Computed values

r²SCAN gives the Mössbauer hyperfine parameters of 189Os in LiOsF6 [R-3, rhombohedral] an osmium isomer shift δIS (rel. to Ir-189 source) of 0.25 mm/s.
r2SCAN+rVV10 gives C5H6N2OS [P21/c, monoclinic] a calculated lowest direct bandgap of 3.00 eV.